First-principles data

The S recoil in tungsten disulfide (WS₂) (2H polytype, coordinated by 3 W, 150-atom supercell, T = 0 K, r2SCAN+rVV10 lattice parameters, recoil direction about 3° from [101̄0] and 65° from the direction to a bonded neighbor, impact parameter 1.4 Å with the W atom 3.7 Å ahead) was studied in r²SCAN molecular dynamics (remark: may be off, as a trajectory didn't conserve energy well), where its greatest kinetic energy of any other atom (after a recoil of 24.8 eV) equals 3.7 eV.

Within r²SCAN molecular dynamics, a recoiling Al atom in AlAs [F-43m] (bonded to 4 As, 144-atom cell at 0 K, kicked about 3° off [100], 53° from pointing at a bonded neighbour, on a line that passes 1.8 Å from the As atom 4.3 Å ahead) is found to have a greatest kinetic energy of any other atom (after a recoil of 6.91 eV) of 1.3 eV, a greatest kinetic energy of any other atom (after a recoil of 8.29 eV) of 1.1 eV, a greatest kinetic energy of any other atom (after a recoil of 9.95 eV) of 1.2 eV, a greatest kinetic energy of any other atom (after a recoil of 11.9 eV) of 1.5 eV, a greatest kinetic energy of any other atom (after a recoil of 14.3 eV) of 1.7 eV and a greatest kinetic energy of any other atom (after a recoil of 17.2 eV) of 3.4 eV.

Within r²SCAN molecular dynamics, the Ga recoil in ordered In₀.₅Ga₀.₅As (CuAu-type ordered zincblende, As_4 first-neighbour shell, 144 atoms, T = 0 K, direction about 3° from [100] and 51° to the closest bond, passing 1.9 Å from the As atom 4.5 Å ahead) is found to have a greatest kinetic energy of any other atom (after a recoil of 17.2 eV) of 4.0 eV.

Within r²SCAN molecular dynamics, the F recoil in aluminum fluoride (AlF₃) (α-AlF₃, 2 Al neighbours, 176-atom supercell at 0 K, PKA direction ≈3° from [1̄010], 78° from the closest bond direction, impact parameter 0.2 Å with the F atom 3.4 Å ahead) is found to have a greatest kinetic energy of any other atom (after a recoil of 11.9 eV) of 3.2 eV, a greatest kinetic energy of any other atom (after a recoil of 14.3 eV) of 4.9 eV, a greatest kinetic energy of any other atom (after a recoil of 17.2 eV) of 7.1 eV, a greatest kinetic energy of any other atom (after a recoil of 18.8 eV) of 8.2 eV and a greatest kinetic energy of any other atom (after a recoil of 20.6 eV) of 9.6 eV.